DFT results

compound	case	theory	remark	result
one Ta atom on free-standing monolayer 1T-PtS2 with one S vacancy in the upper face	-	HSE06+rVV10 on r²SCAN+rVV10 geometries	the same calculation in r2SCAN+rVV10 missed its lab check; a lower state that displaces an atom of the sheet isn't counted; a site away from the opening is lower	adsorption energy at the most stable site, relative to the isolated atom (positive = bound) 8.03 eV
free pair of neutral boron and oxygen atoms	lowest-energy state found, with respect to the isolated atoms	scalar-relativistic Hartree-Fock	not checked against measurements	E_int at R = 0.25 Å 630.5 eV; E_int at R = 0.3 Å 423.8 eV; E_int at R = 0.35 Å 300.5 eV; E_int at R = 0.4 Å 223.1 eV; E_int at R = 0.45 Å 171.3 eV; E_int at R = 0.5 Å 129.6 eV
gold adatom on a free-standing trigonal-prismatic (2H) MoS2 monolayer	-	r²SCAN+rVV10	not checked against measurements	E^f[D^0] with fcc Au as the Au reservoir 2.78 eV
transition-state structure for O diffusing into NiSi2(111) (Si termination)	O at 2.0 at./nm², between its strongest binding sites 0 to 2.58 Å and 2.58 to 5.16 Å under the surface	rev-vdW-DF2	-	h_O above the clean-surface top atomic plane -2.96 Å; shortest O–Si distance 1.70 Å; shortest O–Ni distance 1.96 Å; q_Bader(O) -1.56 e